1. orthorhombic Be1 Cu2 Ge1 S4 (Ama2): SevenNet-0 (machine-learned potential) formation energy -0.50 eV per atom
2. monoclinic C3H9ClSn (P21/m), at 2 GPa: HSE06+D3 electron effective mass 1.32 electron masses
3. tetragonal Li2 Mn1 Se4 Si1 (I-42m), +0.75% biaxial strain in the (001) plane: r2SCAN largest spin moment on one atom 4.414 μB, energy relative to the unstrained cell 0.496 meV/atom, mean in-plane stress, positive in tension 0.471 GPa
4. cubic Lu2 O7 Pt2 (Fd-3m), -3.6% biaxial strain in the (111) plane: PBEsol hole mass (harmonic mean over directions) 1.373 m_e, median energy of the optical transitions 5.635 eV, energy relative to the unstrained cell 39.09 meV/atom, mean in-plane stress, positive in tension -15.12 GPa
5. AgFe2SbTe4 (Ama2): PBEsol (remark: not the ground state) volume 28.8 Å³ per atom
6. Sc3NiGa3Ge2 (P-62m): HSE06 lowest optical phonon at the zone centre (negative if imaginary) 101.0 cm⁻¹
7. rock-salt HgO (Fm-3m): r2SCAN lattice constant a 4.875 Å, density 12.42 g/cm³, mean distance to the nearest neighbour 2.438 Å, shortest distance from Hg to its first shell of neighbours 2.438 Å, longest distance from Hg to its first shell of neighbours 2.438 Å; vs experimental value: HgO (Pnma): density = 11.14 g/cm³ (293 K, red form)
8. AlInB8P6Sb4 (Pm), -1% uniaxial strain along [010]: PBEsol volume 16.0 Å³ per atom